First-principles data

Mg2 Zr1 (P6_3/mmc) / r2SCAN / net magnetic moment: 0.45 μB/atom
Au Σ11(113) grain boundary co-doped with Hf and Pt / VASP (PBEsol) / boundary energy: -0.051 J/m² / work of separation: 2.40 J/m² / boundary expansion: 0.878 Å
(100)-oriented Ba2 P2 Zn1 surface (Ibam) / r²SCAN+rVV10 / ionisation energy by the slab's functional: 2.69 eV / electron affinity by the slab's functional: 1.84 eV
WSe2, doped with 10^18.5 cm⁻³ Nb, grown at 650 °C with anion share 0.3 / VASP (PBEsol with hybrid band edges) (remark: an upper limit) / log10 of the compensating charge per cm³: 12